Calculated properties

* Ge2WN4 in P63/mmc: r2SCAN volume 11.5 Å³ per atom
* SnCs2Br3F3 in P213: r2SCAN computed band gap 3.36 eV
* In2HgSe2Br3 in P-1: r2SCAN+rVV10 with the gap of HSE06, with independent particles film's extinction coefficient k at 193 nm 1.45, film's refractive index n at 193 nm 2.24
* WO3 (101) in I-42d: r2SCAN+U (remark: perhaps lowered by a distortion) surface energy 0.78 J/m²
* beta-LiPb in Pm-3m: r2SCAN mean ε2 of the transitions between bands from 800 to 2500 nm 10.7, mean absorption of a small sphere in water from 700 to 1350 nm 0.4 μm² per μm³, mean absorption of a small sphere in water from 400 to 700 nm 6.4 μm² per μm³
* Si2CN4 in P63/m: r2SCAN+rVV10 volume 11.2 Å³ per atom
* Ge2TeI2 in R-3m, carriers: both: HSE06 electron mass in HSE06, in the lightest direction 0.26 mₑ, electron mass in HSE06, in the heaviest direction 13.93 mₑ, density-of-states mass of the electrons in HSE06 0.62 mₑ, assured density-of-states mass of the electrons in HSE06 0.62 mₑ, complexity factor of the electrons in HSE06 2, assured complexity factor of the electrons in HSE06 2
* AuBTe2 in I-42d: HSE06+D3, of the electrons alone, at long wavelengths birefringence 0.101, refractive index 3.453